Crystal & Space group & System & Functional & Result \\
\hline
La$_2$Ga$_2$Sn & P4/mbm & neutral Sn vacancy (V$_{Sn}$), relative to the pure elements, supercell of 30 atoms & PET-OMat-S (machine-learned potential) & formation energy 2.18 eV \\
TiNbMoCo & F-43m & Cu replacing Co (Cu$_{Co}$), site fraction 1/8 & LDA & density of states within about 0.4 eV of the Fermi level 0.748 states/eV per atom; largest spin moment on one atom 0.001 μB \\